Computed values

wurtzite-phase Zn$_{0.67}$Mg$_{0.33}$O(0001) layer between two gold (111) contacts held at the same potential, 8 cation planes thick, ordered alloy with zigzag chains of the rarer cation, fcc Au strained to fit the film, abrupt single-domain model, at the interface that the polarization points toward by r2SCAN+rVV10 (remark: not checked against measurements; an electrode reconstructed) -> areal density of Mg(film)–Au(electrode) contacts 3.7 per nm², shortest Mg(film)–Au(electrode) distance 2.72 Å, mean interfacial bond length between film Mg and electrode Au 2.72 Å, areal density of Zn(film)–Au(electrode) contacts 22.0 per nm², shortest Zn(film)–Au(electrode) distance 2.80 Å, mean interfacial bond length between film Zn and electrode Au 2.82 Å